{"formula": "orthorhombic ordered AlP0.8As0.2", "sg": "Imm2", "case": "(100)-oriented surface, 7.8 Å thick film", "xc": "DFT-PBEsol", "surface energy γ [J/m2]": 0.94}
{"formula": "tetragonal NiCoHfSi2", "sg": "I-4m2", "case": "(100)-oriented surface, 5.5 Å thick film", "xc": "AM05", "remark": "doubtful: it includes the strain energy of another functional's geometry", "surface energy γ [J/m2]": 2.79}
{"formula": "orthorhombic ordered Ta0.5Nb0.5P", "sg": "Imm2", "case": "(010)-oriented surface, 6.7 Å thick film", "xc": "DFT-PBE", "surface energy γ [J/m2]": 2.62}
{"formula": "rutile-type IrO2", "case": "(001)-oriented surface, 6.3 Å thick film", "xc": "DFT-PBEsol", "surface energy γ [J/m2]": 2.59}
{"formula": "FeB-type TiSi", "case": "(100)-oriented surface, 12.8 Å thick film", "xc": "PET-OMAD-S (machine-learned potential)", "surface energy γ [J/m2]": 2.50}
{"formula": "L12 PdCu3", "sg": "Pm-3m", "case": "(111) surface, 8.6 Å film", "xc": "PW91", "remark": "doubtful: it includes the strain energy of another functional's geometry", "surface energy γ [J/m2]": 1.29}
{"formula": "LiI", "sg": "Fm-3m", "case": "(110) surface, 4.2 Å film", "xc": "DFT (LDA)", "remark": "doubtful: it includes the strain energy of another functional's geometry", "surface energy γ [J/m2]": 0.23}
{"formula": "Ga6P3Sb2As", "sg": "C2", "case": "(100) surface, 6.1 Å film", "xc": "DFT (r2SCAN)", "surface energy γ [J/m2]": 0.67}
{"formula": "rhombohedral MgBaC2O6", "sg": "R-3m", "case": "(11-20)-oriented surface, 7.6 Å thick film", "xc": "PBE+D3(BJ)", "remark": "doubtful: it includes the strain energy of another functional's geometry", "surface energy γ [J/m2]": 0.96}
{"formula": "W3GeSi5", "sg": "Fmm2", "case": "(010) surface, 13.8 Å film", "xc": "SevenNet-l3i5 (machine-learned potential)", "surface energy γ [J/m2]": 1.69}
{"formula": "ZnSiN2", "sg": "R3m", "case": "(11-20) surface, 4.6 Å film", "xc": "SevenNet-0 (machine-learned potential)", "surface energy γ [J/m2]": 1.14}
{"formula": "A-type Gd2O3", "case": "(0001)-oriented surface, 6.0 Å thick film", "xc": "MACE-MPA-0 (machine-learned potential)", "surface energy γ [J/m2]": 0.79}